Calculated properties

formula, system, functional, remark, "core-level Ta 4f7/2 binding energy (from the Fermi level, calibrated to one measured line) [eV]"
"bare cubic TaN(100), distorted", "surface Ta atom (bonded to 5 N, and to Cl of the adsorbate; 0.6 Å below the adsorbate-free surface's top heavy atom) beside reacted SiCl2 (split into ClSi (on N and Ta) and Cl (on Ta)), coverage 0.65 per nm²", RPBE ΔSCF on r²SCAN+rVV10 geometries, "its lab check passed, but had no case like this; the thin slab distorts; the surface is metastable, as it has a lower form; includes a rearrangement of the slab; the slab is probably too thin, so it may be 0.4 eV off; its calibration, in a metal, may not carry over; other products may be lower", 24.15